Calculated properties

crystal	system	theory	remark	result
amorphous SiO2 surface model (OH coverage = 4.1 nm⁻²)	band of the antisymmetric C-H stretch of CH3 bonded to C (2 modes per cell) at the reacting site after the step O-H* + (O)2Hf(NEtMe)2* → (O)3Hf(NEtMe)* + HNEtMe (earlier: Hf(NEtMe)4 binds at O-H and loses NEtMe as HNEtMe, then the grafted group loses NEtMe as HNEtMe to another O-H), cell area 1.5 nm²	r2SCAN+rVV10	one small patch, and a learned potential made the glass; the product may have lower forms	average length of the stretching bonds 1.092 angstrom; bond-parallel Cartesian force constant k_∥ between the two bonded atoms 30.0 eV/Å²
aqueous etching of the Ge-O bond in a Ge(GeH3)(OH)2-OGeH3 cluster modelling native germanium oxide by anionic HF2⁻	3 additional explicit water molecules, 1 M etchant, associative mechanism	ωB97M-V/SMD//B3LYP-D4	this method missed its lab check	electronic energy of the entrance-channel complex relative to the separated-reactant asymptote -58.3 kJ/mol; electronic energy of the first transition state (Ge-F bond formation) relative to the separated reactants -24.1 kJ/mol; adduct-intermediate electronic energy measured from the reactants at infinite separation -40.2 kJ/mol; electronic energy of the second transition state (Ge–O bond breaking with hydrogen transfer) with respect to the isolated reactants -27.6 kJ/mol; product complex (PC) electronic energy relative to infinitely separated reactants -54.8 kJ/mol
diamond (111) (H-terminated apart from the reacting site)	reaction H(g) + F* → HF(g) (abstraction by a radical) at a surface C atom, neighbouring C atom carrying H, lateral cell area 0.88 nm²	transition-state theory on ωB97M-V//r2SCAN+rVV10 with a CCSD(T) cluster correction	r2SCAN+rVV10 missed its lab check on barriers	log10 r (r in s⁻¹ per free site), from the gas phase at 1 Torr and 700 °C 0.1; log10 r (r in s⁻¹ per free site), from the gas phase at 1 Torr and 900 °C 1.1; log10 r (r in s⁻¹ per free site), from the gas phase at 1 Torr and 1100 °C 1.8
hydroxyl-terminated α-Al2O3(0001) (15.3 μ-OH/nm²)	band of the bend of OH bonded to two Al (the highest in wavenumber of 3 such; one mode per cell) at the reacting site before the step O-SiMe3* + Al2Me6 → O-Al2Me5* + SiMe4 (earlier: SiMe3(NMe2) binds at O-H and loses NMe2 as HNMe2), cell area 1.4 nm²	rev-vdW-DF2	not checked against measurements	integrated IR absorption intensity per cell, polarised along the surface normal 57 km/mol
cubic yttrium oxide	point defect Sb_Y, charge +1, spin 1/2, on the Y site with 6 O at a mean 2.28 Å, about C3 symmetry, nucleus: Y with 6 O at 2.27 to 2.31 Å, 5.3 Å from the atom with the most spin, mean of 3 alike	hybrid DFT (HSE06)	this charge is never the stable one	Voronoi spin population of the atom 0.001 electrons
(0001)-oriented β-Si3N4 with surface concentrations of 6.0 × 10¹⁴ NH2/cm² and 6.0 × 10¹⁴ NH/cm²	C atom (in C5H4F3O2, which has no bond to the surface; bonded to H and 2 C) of reacted trifluoroacetylacetone (enol) (split into C5H4F3O2 (with no bond to the surface) and H (on N)), at a coverage of 0.67/nm²	PBEsol ΔSCF on r2SCAN+rVV10 geometries	its lab check passed, but had no case like this; other products may be lower	BE(C 1s) relative to E_vac of the surface prior to adsorption (single-line experimental calibration) 288.16 eV
Pca2_1 Hf0.5Zr0.5O2:(La,Ti) with 12.5% La and 6.25% Ti on the cation sublattice and 3.12% charge-compensating V_O on the O sublattice	fully relaxed (zero stress), one Hf13Zr13La4Ti2O62 SQS realization, single ferroelectric domain, Voigt axes 1 ∥ long lattice vector and 3 ∥ P counted from fluorite	r2SCAN+rVV10	not checked against measurements	elastic stiffness coefficient c11 (Voigt notation) 280 GPa; elastic stiffness coefficient c22 (Voigt notation) 349 GPa; elastic stiffness coefficient c33 (Voigt notation) 339 GPa; elastic stiffness coefficient c23 (Voigt notation) 125 GPa; elastic stiffness coefficient c13 (Voigt notation) 87 GPa; elastic stiffness coefficient c12 (Voigt notation) 127 GPa
SiHI2 adsorbed on Si-terminated TaSi2(10-12) precovered with 6.5 I per nm²	surface cell area 1.53 nm²	optB88-vdW//rev-vdW-DF2	the same calculation in rev-vdW-DF2 missed its lab check on clean surfaces; the surface itself rearranges; the layer rearranges into a higher form than its reference, and a lower one may exist; an adsorbed state may be short-lived; the search may have missed a lower arrangement of the layer	shift in adsorption energy vs. the clean surface (positive if weaker) 1.58 eV
solid Cu3(C9H24N3Si2)2(hmds) (C9H24N3Si2 has SMILES CN(C)C(=N[Si](C)(C)C)[N-][Si](C)(C)C)	molecular crystal, space group C2/c, 2 formula units per primitive cell	rev-vdW-DF2	this method missed its lab check on differences between like compounds; probably too high, as the crystal has no thermal expansion or disorder	entropy of sublimation at 298 K and 1 bar 272 J/(mol K)
CCHCHC(O)CCHCHC(ads) → CCHCHCO(ads) + CCHCHC(ads) on Pt(111)	-	harmonic transition-state theory on r2SCAN+rVV10//rev-vdW-DF2	the same calculation in rev-vdW-DF2 missed its lab check on barriers	lg(k_fwd/s⁻¹) at 200 °C 4.4; lg(k_fwd/s⁻¹) at 300 °C 5.9; lg(k_fwd/s⁻¹) at 400 °C 7.0; base-10 logarithm of the per-site reverse rate constant in s⁻¹ at 300 °C and unit coverages 0.2
atomically adsorbed iodine on CH3O-covered NbSi2(10-12) (Si-terminated, initial CH3O coverage 7.8/nm²)	surface cell area 1.53 nm²	r2SCAN+rVV10//rev-vdW-DF2	the same calculation in rev-vdW-DF2 missed its lab check on clean surfaces; the surface itself rearranges	adsorption energy (negative values indicate binding) -1.85 eV; shift in adsorption energy vs. the clean surface (positive if weaker) 1.04 eV
reaction Al(CH3)2Cl* → Al(CH3)2* + Cl* on Al-terminated γ-TiAl(110) precovered with 7.3 Br per nm²	surface cell area 1.37 nm²	rev-vdW-DF2	this method missed its lab check on clean surfaces' barriers; the layer has a lower arrangement that the search missed; the surface itself rearranges; may include a further rebuilding of the surface; it binds differently on the clean surface	E_TS(covered) − E_TS(clean), both relative to the gas phase 0.45 eV
amorphous Al2O3 on amorphous InGaZnO4	O atom (bonded to 3 Al at 1.78 to 1.84 Å; 2.4 Å from the defect's centre; 5.3 Å into the amorphous Al2O3 from the other interface) at an O vacancy (charge 0; 5.1 Å into the amorphous Al2O3 from the interface) in a stack	hybrid DFT (HSE06)	one small model of the interface	q_O (IAO, ground state) -0.88 e
gaseous Cr(CO)5(SMe2)	name: pentacarbonyl(dimethyl sulfide)chromium	G0W0@ωB97X-D3(BJ)//ωB97X-D3(BJ)	not checked against measurements	vertical ionization energy from occupied level 19 (counted from the HOMO, degenerate levels as one) 18.5 eV; vertical ionization energy from occupied level 20 (counted from the HOMO, degenerate levels as one) 19.1 eV; vertical ionization energy from occupied level 21 (counted from the HOMO, degenerate levels as one) 20.6 eV; vertical ionization energy from occupied level 22 (counted from the HOMO, degenerate levels as one) 23.6 eV; vertical ionization energy from occupied level 23 (counted from the HOMO, degenerate levels as one) 25.9 eV; vertical ionization energy from occupied level 24 (counted from the HOMO, degenerate levels as one) 34.2 eV
gaseous RuO(CH3N(CH3)NH)F3	-	PBE0-D3(BJ)//ωB97X-D3(BJ)	spin-contaminated	singlet–triplet energy difference (triplet minus singlet) 22.6 kJ/mol
gas-phase dissociative ionization e⁻ + MnCp(CO)(NH3) → Mn(CO)(NH3) + Cp⁺ + 2 e⁻	-	ωB97M-V//ωB97X-D3(BJ)	not checked against measurements; a ground state's spin is unsure; spin-contaminated	thermochemical threshold E_th(0 K) 11.55 eV
18.6 H/nm² adsorbed on the initially bare 4H-SiC (11-20) surface	reaction 1/2 H2(g) → H(surface), 1.07 nm² surface cell	r2SCAN+rVV10	this method missed its lab check on metals; a rebuilt layer, which a real surface needn't reach	integral reaction energy at this coverage, averaged from zero coverage -1.01 eV; average reaction energy from 14.9 per nm² to this coverage 0.14 eV
initially unpassivated, dimerized silicon (100) in the buckled p(2×2) structure, after adsorbing 3.4 sulfur atoms per nm²	reaction H2S(g) → S(surface) + H2(g), 1.18 nm² surface cell	rev-vdW-DF2//r2SCAN+rVV10	r2SCAN+rVV10 missed its lab check on metals; a rebuilt layer, which a real surface needn't reach	integral reaction energy at this coverage, averaged from zero coverage -1.58 eV
adsorbed AlH(Me-amd) on the mixed Al/Ru-terminated RuAl(110) surface	Me-amd: N,N'-dimethylacetamidinate	rev-vdW-DF2	this method missed its lab check	reaction energy to form it from solid aluminum and gaseous CH4, NH3 and H2 0.89 eV
C_O with added H near the a-HfO2/a-InGa3Zn2O8 interface	6.8 angstroms inside the InGa3Zn2O8 (amorphous) from interface 2	hybrid DFT (HSE06)	one site in one model; the defect moves or rebonds away from this site; an unsure charge correction; the passivant doesn't stay bonded at the defect; includes a wider rearrangement of the stack; not checked against measurements	hydrogen binding energy with respect to interstitial H 4.9 Å into amorphous InGa3Zn2O8 (positive = bound), Fermi level at the valence-band maximum of amorphous InGa3Zn2O8 -0.70 eV; H binding energy relative to interstitial H 4.9 Å into a-InGa3Zn2O8, positive if bound, E_F at midgap of a-InGa3Zn2O8 -0.70 eV
amorphous InGaZnO4 of low density (4.75 g/cm³)	hydroxyl's O at interstitial H (charge +1)	LAK with a full core hole on r2SCAN geometries	such values missed their lab check; a learned potential made the glass; some sites aren't minima in HSE06; some sites include a lasting rearrangement of the glass	average O K-edge NEXAFS onset energy (3 sites each bonded to 2 In and 1 Ga, 0.25 Mb cross-section criterion, 1 eV broadening, aligned using the experimental ZnO peak) 533.66 eV; onset energy E_onset of the O K absorption edge at 0.25 Mb (average of the 3 sites with a first coordination shell of 3 In, 1 eV broadening, calibrated against the measured ZnO peak) 533.44 eV; average O K-edge NEXAFS onset energy (3 sites each bonded to 1 In and 1 Ga, 0.25 Mb cross-section criterion, 1 eV broadening, aligned using the experimental ZnO peak) 533.58 eV; ⟨E_onset⟩ of the O K edge (mean of 4 sites coordinated to 1 In + 1 Ga + 1 Zn, σ_abs = 0.25 Mb, broadening 1 eV, aligned to exp. ZnO peak) 533.37 eV; average O K-edge NEXAFS onset energy (7 sites each bonded to 1 In and 2 Zn, 0.25 Mb cross-section criterion, 1 eV broadening, aligned using the experimental ZnO peak) 533.32 eV
initially bare MgO(100), then modified (O replaced by 2 F: 2.8 per nm²)	recoil ejection of MgF4 from the surface, kick along the outward normal to the group MgF4 as a whole with ligands that it shared with its neighbours, which has 4 F-Mg bonds to the surface and whose Mg is outermost, 1.41 nm² cell at 0 K	RPBE on r2SCAN geometries	not checked against measurements	neutral MgF4 removal energy at frozen geometry 14.22 eV
a single Mo adatom at a close-packed step of Ta(110)	-	transition-state theory on r2SCAN+rVV10 with PBEsol's prefactor	this method missed its lab check on barriers; the slab's magnetism may be an artefact	step-edge diffusion hop rate per path along the lower side of the step at 25 °C 2900 s⁻¹; step-edge diffusion hop rate per path along the lower side of the step at 100 °C 180000 s⁻¹; step-edge diffusion hop rate per path along the lower side of the step at 250 °C 1.9e+07 s⁻¹; step-edge diffusion hop rate per path along the lower side of the step at 400 °C 2.5e+08 s⁻¹
reaction of adsorbed ZrF4 with adsorbed SiCl3 to adsorbed ZrF3 and adsorbed SiCl3F on Si-terminated ZrSi2(021) (axes c < a < b)	-	r2SCAN+rVV10//rev-vdW-DF2	this method puts whole depositions too far uphill	surface reaction energy ΔE, each adsorbate in its own cell 0.85 eV
Ge vacancy near the interface of HfO2/SiO2 on Si0.5Ge0.5(001) pseudomorphically strained to Si	1.7 Å into the Si0.5Ge0.5 from interface 1, the upper (001) face of Si0.5Ge0.5 against SiO2, site bonded to 4 Si	DFT (r2SCAN)	one site in one model; one charge is only metastable; the defect moves or rebonds away from this site; includes a wider rearrangement of the stack; not converged with the cell's size; the same calculation in HSE06 missed its lab check	+1/0 trap level above the Si0.5Ge0.5 valence band edge -0.47 eV
reaction Ni(Me-amd)2* → Ni(CH3NC(CH3)NCH2)(Me-amd)* + H* on Ni/Si-terminated NiSi(111) precovered with 2.6 Si per nm²	1.54 nm² cell, Me-amd: N,N'-dimethylacetamidinate	optB88-vdW//rev-vdW-DF2	the same calculation in rev-vdW-DF2 missed its lab check on clean surfaces' barriers; the surface itself rearranges; the saddle has no imaginary mode on a rigid slab; DFT didn't follow the whole path	reaction barrier measured from the adsorbed reactant 2.30 eV
gas-phase oxidative addition Pt(CH3)2(cod) + CH3CH2I → Pt(C2H5)(CH3)2(cod)I	cod: 1,5-cyclooctadiene	ωB97X-D3(BJ)	-	interatomic distance of the former C–I bond in the product 3.26 angstrom; Mayer bond order between the formerly bonded C and I atoms in the product 0.00; r(Pt–C) for the bond formed in the product 2.06 angstrom; MBO of the newly formed Pt–C bond in the product 0.92; r(Pt–I) for the bond formed in the product 2.73 angstrom; MBO of the newly formed Pt–I bond in the product 0.74
InP (F-43m) with Sn on 6.25% of the P sites (1.2×10²¹ cm⁻³)	periodic array of neutral dopants, at the undoped r2SCAN+rVV10 lattice, no spin-orbit coupling	TASK on r2SCAN geometries	not checked against measurements; its carriers are neither clearly free nor bound; the valence band edge is ill-defined	ΔE on doping of the lowest split VBM level -0.514 eV; spectral weight of the lowest VBM-derived level 29 %; doping-induced shift of the second-lowest sublevel of the split valence band edge 0.477 eV; weight of the second-lowest split VBM level in the spectral function 67 %
bromellite (beryllium oxide)	point defect B_Be, spin-polarized, total moment 0 μB at charge state -3 and 1 μB at charge state -4, not the lowest-energy structure but a metastable one at charge state -4	HISS	the same atoms are lower as another defect; an unsure charge correction; one vibration describes it poorly; such values missed their lab check	S (q = -3, from the q = -4 geometry) 31; accepting-mode phonon energy ħΩ for charge state -3, along the -3/-4 configuration coordinate 70 meV; S (q = -4, from the q = -3 geometry) 30; accepting-mode phonon energy ħΩ for charge state -4, along the -3/-4 configuration coordinate 56 meV; luminescence band width at 0 K for capture of a hole by the defect with charge -4 0.78 eV
reaction Si2H6* → SiH3SiH2* + H* on Si-terminated PtSi(011) (axes b < a < c) precovered with 3.8 CH2CHCH2 per nm²	surface cell area 1.58 nm²	harmonic transition-state theory on optB88-vdW//rev-vdW-DF2	the same calculation in rev-vdW-DF2 missed its lab check on clean surfaces' barriers; the saddle has no imaginary mode on a rigid slab; the barrier may be too low, as DFT didn't follow the whole path	lg(k_fwd/s⁻¹) at 200 °C 3.6; lg(k_fwd/s⁻¹) at 300 °C 4.8; lg(k_fwd/s⁻¹) at 400 °C 5.7; base-10 logarithm of the per-site reverse rate constant in s⁻¹ at 300 °C and unit coverages -0.8; log10 of the reactive uptake coefficient at 300 °C, excluding site blocking by the layer -6.1
the aqueous conversion of [Co(C6H15NO3)(H2O)2]²⁺ (distorted octahedral, quartet, ligand bound by 3 alcohol OH and 1 amine N, protonated at coordinated alcohol O ×3) to [Co(C6H15NO3)(H2O)5]²⁺ (octahedral, quartet, ligand bound by 1 alcohol O, protonated at alcohol O ×2 and amine N)	balanced by liquid water; ligand, in any protonation state: triethanolamine	ωB97M-V/SMD//B3LYP-D4 with no outer waters	not checked against measurements	ΔG°(25 °C) 45.6 kJ/mol
amorphous 2:1:3 indium-gallium-zinc oxide	Zn atom (bonded to 4 O at 1.99 to 2.06 Å), pristine structure from quench run 5	LAK on r2SCAN geometries	such values missed their lab check; a learned potential made the glass	⁶⁷Zn quadrupole coupling C_Q (eQV_zz/h) 5.2 MHz